Computed values

[PBEsol+D3(BJ)] CsGaCl3 [P-1], (010)-oriented surface, 13.3 Å film (remark: doubtful: it includes the strain energy of another functional's geometry): surface energy = 0.2 J/m²
[PET-OMAD-S (machine-learned potential)] Ba8Au2P [C2/m], (100)-oriented surface, 6.6 Å film: surface energy = 0.2 J/m²
[r2SCAN+rVV10] Sc2Co2Zn [Immm], (100)-oriented surface, 9.8 Å film: surface energy = 2.0 J/m²
[r2SCAN+SOC] Ti5Ru3 [P4/mmm], (110)-oriented surface, 10.8 Å film (remark: doubtful: it includes the strain energy of another functional's geometry): surface energy = 2.4 J/m²
[r2SCAN meta-GGA] CaIrP [P213], (001)-oriented surface, 12.3 Å film: surface energy = 1.5 J/m²
[r2SCAN meta-GGA] BaCrS2 [P4/nmm], (100)-oriented surface, 11.4 Å film: surface energy = 0.6 J/m²
[PET-OMat-S (machine-learned potential)] Ba2Mg6In [C2/m], (100) surface, 21.2 Å film: surface energy = 0.4 J/m²
[MS1] Ti4Mo [I4/m], (100) surface, 3.6 Å film (remark: doubtful: it includes the strain energy of another functional's geometry): surface energy = 2.3 J/m²
[r2SCAN+rVV10] Ti2RuCoSi2 [Pmn21], (100)-oriented surface, 7.6 Å film: surface energy = 2.9 J/m²
[HSE06 hybrid DFT] Zr4CSb2As [P-3m1], (11-20)-oriented surface, 5.4 Å film (remark: doubtful: it includes the strain energy of another functional's geometry): surface energy = 1.5 J/m²
[HISS+SOC] LaRuSi2 [P21/m], (010) surface, 6.1 Å film (remark: doubtful: it includes the strain energy of another functional's geometry): surface energy = 1.6 J/m²
[PET-OMAD-S (machine-learned potential)] HfPdAgIn [F-43m], (110) surface, 7.0 Å film: surface energy = 1.3 J/m²
[HSEsol] Mg3V2O8 (magnesium orthovanadate) [R-3m], (0001)-oriented surface, 13.7 Å film (remark: doubtful: it includes the strain energy of another functional's geometry): surface energy = 1.8 J/m²
[MS0] Mg3Hf2 [R-3m], (11-20)-oriented surface, 9.5 Å film (remark: doubtful: it includes the strain energy of another functional's geometry): surface energy = 1.3 J/m²
[DFT (PBEsol)] Ag2AuGaF6 [C2/m], (010) surface, 4.3 Å film: surface energy = 0.3 J/m²
[PET-OMat-S (machine-learned potential)] HfPdAu2 [Pmmn], (001)-oriented surface, 10.0 Å film: surface energy = 1.1 J/m²